Computed values

Within AM05, Mg3Sc in Pm-3m, No. 221 (remark: doubtful) is found to have a mean Fermi velocity ⟨v_F⟩ of 4.311 10⁵ m/s.
Al5Ga3As8 in P3m1, No. 156 (-1.2% biaxial strain in the (11-20) plane) was studied in r2SCAN, where its strain perpendicular to the (11-20) plane equals 0.747 %.
When TiBaO3 (perovskite) is measured, the band gap is 3.2 eV (approximate, undoped). Within GW (G0W0@PBE), orthorhombic TiBaO3 (-3% biaxial strain in the (010) plane) is found to have a computed E_g of 3.96 eV.
HfWCSi in R3m, No. 160 was studied in PET-OMAD-S (machine-learned potential) (remark: doubtful: it relaxed to a cell whose proportions differ from the given one's by over 8%), where its formation enthalpy equals -0.38 eV per atom.
Within PBEsol, SnSiO4 in P-6m2 is found to have a computed E_g of 2.93 eV.
Within vdW-DF-C09, TiSi3O8 in C2/m is found to have a hole effective mass m_h* harmonically averaged over directions of 1.389 m_e.
Within PBE+D3(BJ), ScSbTe3 in R3m is found to have a V/N of 29.8 Å³/atom.
MnCdSeTe in P3m1, No. 156 was studied in PBE, where its net spin moment equals 1.25 Bohr magnetons per atom.
Within LDA, Cd4Te3Se in P-43m (+3% biaxial strain in the (111) plane) is found to have a softest optical mode frequency at q = 0 (negative if unstable) of 39.39 cm^-1.
Within r2SCAN, Sn2BaPAs in P4mm, No. 99 (at 6 GPa) is found to have a relative volume change of -12.48 %.
Zr2Zn in I4/mmm, No. 139 was studied in PET-OMat-S (machine-learned potential), where its softest optical mode frequency at q = 0 (negative if unstable) equals 139.4 cm^-1.
Within WC, VTi2WSi4 in Pmm2, No. 25 (-2.25% biaxial strain in the (001) plane) is found to have a computed E_g of 0.00 eV.
Within r2SCAN, LaYLu2O6 in P4/mmm is found to have a hole effective mass m_h* harmonically averaged over directions of 0.888 m_e.
antifluorite Be2Si (+1% biaxial strain in the (001) plane) was studied in PBEsol, where its density of states N(E) averaged over approximately E_F ± 0.2 eV equals 0.134 states/eV per atom, its energy relative to the unstrained structure equals 0.634 meV/atom and its average in-plane stress (σ_xx + σ_yy)/2 (tensile > 0) equals 1.111 GPa.
Within GFN1-xTB (tight binding), Ni5Co3Si8 in Pm, No. 6 (-1% uniaxial strain along [001]) is found to have a V/N of 13.1 Å³/atom.
Within PBEsol, a 2D sheet of FeBr2 (+3% biaxial strain in its plane) (remark: without LO-TO splitting) is found to have a highest phonon wavenumber at q = 0 (without LO–TO splitting) of 223 cm^-1.